{"formula": "bare Rh(111) slab", "case": "surface Rh atom (bonded to 9 Rh, and to C and Al of the adsorbate; 0.2 Å above the adsorbate-free surface's top heavy atom) beside intact adsorbed AlMe2(OiPr), coverage = 1.01/nm2", "xc": "r²SCAN ΔSCF on r²SCAN+rVV10 geometries", "remark": "its lab check passed, but had no case like this; partly dissociated, with a bond stretched by over 18%; at best metastable, as a reacted form is lower", "Rh 3d5/2 core-level binding energy (CLBE, Fermi-level reference, aligned to one measured peak) [eV]": 307.19, "Rh 3d5/2 CLS relative to the substrate component [eV]": -0.02, "initial-state component of the Rh 3d5/2 binding energy shift with respect to the substrate line [eV]": -0.33, "final-state contribution to the Rh 3d5/2 core-level shift relative to the substrate peak [eV]": 0.31}